HSE gives Be_{Ga}–Si_{Ga} in monoclinic Ga2O3 (defect charge +1, electron spin 1/2, sites Ga (CN 4, ⟨Ga–O⟩ = 1.84 Å) and Ga (CN 4, ⟨Ga–O⟩ = 1.84 Å), point symmetry close to Cs) a combined contribution of all beryllium atoms to the net spin magnetisation of -0.01 electrons, a combined contribution of all gallium atoms to the net spin magnetisation of -0.01 electrons, a combined contribution of all oxygen atoms to the net spin magnetisation of 1.02 electrons and a combined contribution of all silicon atoms to the net spin magnetisation of 0.00 electrons.
PBEsol on HSE06 geometries gives Be on Si's site next to Ga on Si's site in 4H-SiC (P63mc) (4H polytype, charge 0, spin 1/2, on the hexagonal site of Si and the hexagonal site of Si, about C1 symmetry) (remark: not fully relaxed; probably depends on the cell's size) a combined contribution of all beryllium atoms to the net spin magnetisation of 0.02 electrons, a combined contribution of all carbon atoms to the net spin magnetisation of 0.90 electrons, a combined contribution of all gallium atoms to the net spin magnetisation of 0.01 electrons and a combined contribution of all silicon atoms to the net spin magnetisation of 0.08 electrons.